Computed values

Within PBE0-D3(BJ), the gas-phase reaction Si(OMe)4 + H2S → Si(OMe)3(SH) + MeOH (remark: not checked against measurements; the barrier from the reactants' complex may be much higher) is found to have a single-step enthalpy barrier at 298 K from separated reactants of 111.6 kJ mol⁻¹ and an activation entropy at 298 K and 1 bar for a single step, relative to separated reactants of -165 J/(mol K). the gas-phase reaction ZrCl3(OMe) → ZrHCl3 + HCHO was studied in ωB97M(2)//PBE0-D3(BJ) (remark: not checked against measurements; the saddle lies below the separated products), where its enthalpy of activation at 298 K (one step) equals 252.9 kJ mol⁻¹. Within RPBE//PBE0-D3(BJ), the gas-phase reaction Al(C2H5)2(dmap) → AlH(C2H5)(dmap) + C2H4 (dmap: 1-dimethylamino-2-propoxide) (remark: the same calculation in ωB97M-V missed its lab check on main-group barriers) is found to have an activation enthalpy at 298 K (one step) of 181.4 kJ mol⁻¹. the gas-phase reaction GeH3(OEt) → GeH3(OH) + C2H4 was studied in PBE0-D3(BJ) (remark: not checked against measurements), where its enthalpy of activation at 298 K (one step) equals 257.1 kJ mol⁻¹ and its one-step activation entropy at 298 K and 1 bar equals 10 J/(mol K).